Cd2Zn2S3Te (Pm), neutral Zn-on-Cd antisite (next to 3 S and 1 Te), 32-atom cell, from the pure elements / MACE-MPA-0 (machine-learned potential) / formation energy: -0.27 eV
AsHfOs (P31m, no. 157), neutral vacant hafnium site (VHf), 27-atom cell, from the pure elements / r²SCAN (remark: doubtful: it includes the strain energy of another functional's geometry) / formation energy: 1.20 eV
GeNb$_{4}$Si$_{3}$W$_{2}$ (Amm2, no. 38) / r²SCAN / transverse speed of sound in a polycrystal: 3.633 km/s / elastic Debye temperature: 482.1 K
C$_{2}$MoW$_{3}$ (P2/m, no. 10), neutral vacant carbon site (VC) (site 3 of 4), 36-atom cell, from the pure elements / r2SCAN+D3(BJ) / formation energy: 0.73 eV
As$_{4}$Cu$_{2}$Fe$_{2}$Sr$_{3}$ (P$\bar{3}$m1, no. 164), neutral antisite iron on the copper sublattice (FeCu), 33-atom cell / r²SCAN / mean outward shift of the defect site's first shell of neighbours: -0.001 Å / largest shift of a host atom: 0.075 Å
Be$_{2}$Cl$_{3}$I (Cm, no. 8) / r2SCAN+D3(BJ) / lattice constant a: 11.77 Å / lattice constant b: 5.371 Å / lattice constant c: 5.504 Å
OPb (Pnma, no. 62), atomically thin sheet, 2 layers / vdW-DF (remark: doubtful) / mean electron effective mass: 0.28 m_e
SrMg2Pt (R3m), (11-20) surface, 13.8 Å film / HSE06 / calculated band gap: 0.00 eV
Ru4Zn2GaGe (P4/mmm), Al substituting for Ge, 1 in 4 / PET-OMAD-S (machine-learned potential) / substitution energy: -0.30 eV
AlCa$_{4}$Zn$_{2}$ (R$\bar{3}$m, no. 166), mercury atom occupying an aluminum lattice site (HgAl), 1 in 4 / BLYP (remark: doubtful: it includes the strain energy of another functional's geometry) / substitution energy: -0.43 eV
CaH$_{3}$Rb (Pm$\bar{3}$m, no. 221), strontium atom occupying a calcium lattice site (SrCa), 1 in 8 / PBEsol / substitution energy: 0.39 eV
Ir$_{2}$RuSi$_{2}$ (P$\bar{3}$m1, no. 164), gold atom occupying an iridium lattice site (AuIr), 1 in 12 / BEEF-vdW / density of states within about 0.4 eV of the Fermi level: 0.450 states/eV per atom
MgMoF6 (C2/m), O substituting for F (site 1 of 2), 1 in 24 / EV93 / net spin moment of the cell: 6.999 μB / largest spin moment on one atom: 1.760 μB
BiCu$_{2}$F$_{4}$S$_{2}$Sb (Amm2, no. 38) / HSE06 / formation energy: -1.35 eV/atom
IrMgSc$_{2}$ (Fm$\bar{3}$m, no. 225), (110)-oriented surface, 11.7 Å film / r²SCAN / mean distance to the nearest neighbour: 2.798 Å / distance between the film's outermost nuclei: 10.76 Å / shortest distance between two atoms: 2.607 Å
CaYZn$_{4}$ (Immm, no. 71), (100)-oriented surface, 8.8 Å film / HSE06 / calculated band gap: 0.00 eV
Pb$_{8}$Te (I4/mmm, no. 139) / HSE06 / density of states within about 0.2 eV of the Fermi level: 0.521 states/eV per atom
Nb$_{2}$O$_{6}$Ta (P4$_{2}$/mnm, no. 136), (100)-oriented surface, 9.8 Å film / PBEsol / calculated smallest direct gap: 0.276 eV
LiH3NI (P21), neutral Ar interstitial, 48-atom cell / r2SCAN+D3(BJ) / calculated widest gap near the Fermi level: 4.597 eV / calculated gap between filled and empty levels: 4.597 eV
La2AuAl7 (P4mm), neutral La vacancy (next to 16 Al), 40-atom cell, from the pure elements / r2SCAN+SOC / formation energy: 3.67 eV
AsCaMg$_{2}$Sb (P3m1, no. 156), neutral vacant magnesium site (VMg) (4-fold site), 45-atom cell / r²SCAN / mean outward shift of the defect site's first shell of neighbours: -0.053 Å / largest shift of a host atom: 0.240 Å
CSi$_{13}$ (Imm2, no. 44), neutral vacant silicon site (VSi) (site 4 of 7), 28-atom cell / r²SCAN / mean outward shift of the defect site's first shell of neighbours: -0.218 Å / largest shift of a host atom: 0.740 Å
CsAgF3 (I4/mcm) / LDA / formation energy: -2.05 eV/atom
cubic ReO3 (Pm-3m) / HSEsol / density of states within about 0.4 eV of the Fermi level: 0.205 states/eV per atom